DFT results

We ran DFT (PBEsol) on Ru5Cu3 (Im-3m) and found that its enthalpy of formation is 0.53 eV per atom.